Computed values

Task: estimate the DFT-r2SCAN result for Ho₄NiGa₁₂ in Im3̄m, no. 229 (remark: 4f moments left out).
Answer: net spin moment 0.0 μ_B/atom

Q: What does DFT-r2SCAN give for Nb3Cu in P4/nmm?
A: The theoretical density is 8.58 g/cm3, the signed distance to the hull of all other phases (positive above) is 33 meV per atom, the E_coh is 5.77 eV per atom and the electronic DOS g(E_F) is 0.83 per eV per atom.

Q: What does DFT-r2SCAN give for Lu₂AsTe in R3̄m, no. 166?
A: The majority-minus-minority spin polarisation of the current is 0.00 %, the minimum plasma energy ħω_p over all directions is 3.12 eV, the largest plasma energy ħω_p along any direction is 4.59 eV, the resistivity–mean free path product is 20.0 10⁻¹⁶ Ω m², the (ρλ)_min (best transport axis) is 16.5 10⁻¹⁶ Ω m² and the resistivity–mean free path product along the least favorable axis is 34.8 10⁻¹⁶ Ω m².

Task: estimate the r2SCAN, with independent particles result for Sr₂FeAlO₆ in P4/mmm, no. 123.
Answer: optical constant k of the film at 248 nm 0.42 and film n at 248 nm 1.59

Q: What does HSE06 with spin-orbit coupling where it matters, over all directions give for CuInSnSe₄ in I4̄, no. 82?
A: The conduction-band effective mass is 0.16 m_0.

Task: estimate the DFT-r2SCAN result for the (121) surface of PrInO3 in Pnma (remark: 4f levels left out).
Answer: ionization energy 6.1 eV

Task: estimate the strained cells' stresses (r2SCAN) result for (C₅H₅NBr)(BF₄) in C2/c, no. 15.
Answer: P-wave modulus (AMSET input) 19 GPa

Q: What does DFT-r2SCAN give for Fe5GeB2 in I4/mcm?
A: The net spin moment is 1.5 μ_B/atom.

Task: estimate the r2SCANh result for two-layer pseudowollastonite (CaSiO3) in C2/c.
Answer: computed direct gap E_g^dir 6.38 eV, theoretical density 2.94 g/cm3 and signed distance to the hull of all other phases (positive above) 17 meV per atom
Measurements on it find a density of 2.9 g/cm³ (pseudowollastonite).

Task: estimate the Boltzmann equation in r2SCAN+rVV10 result for Na2ZnSiTe4 in I-42m.
Answer: r2SCAN BTE coherent share of κ_lat at 300 K 18.66 %, κ_L anisotropy (max/min) at 300 K from the r²SCAN phonon BTE 2.73, smallest eigenvalue of the κ_L tensor at 300 K (r2SCAN-BTE) 0.45 W m⁻¹ K⁻¹, mean relative phonon linewidth at 300 K (BTE, r2SCAN) 7.44 % and mean κ_lat at T = 300 K obtained by solving the phonon Boltzmann equation with r2SCAN force constants 0.70 W m⁻¹ K⁻¹

Q: What does r2SCAN+rVV10 give for Cu₂GaBSe₄ in I4̄, no. 82?
A: The net spin moment is 0.0 μ_B/atom.

Task: estimate the DFT-r2SCAN result for Mg₃Hg₂Se₅ in I4̄m2, no. 119.
Answer: hydrostatic piezoelectric strain constant 0.0 pC/N, largest shear component of the piezoelectric tensor d_ij 11.3 pC/N, maximum thickness-shear electromechanical coupling coefficient k² 2.7 % and piezoelectric sensing figure of merit of a clamped film 3.0 GV/m